Calculated properties

According to r2SCAN meta-GGA, Ge in place of Ga at the interface of Au(001) on β-Ga2O3(100) (2.83×10¹⁴ per cm²) (remark: a lone dopant may differ; an idealized interface; this method failed its lab check on Si and Ge) has a ΦBn of 0.31 eV and a valence-band Schottky barrier of 2.72 eV.

According to r2SCAN meta-GGA, YS on BeTe(110) has an interfacial energy per unit area (γ_int) of -0.14 J/m².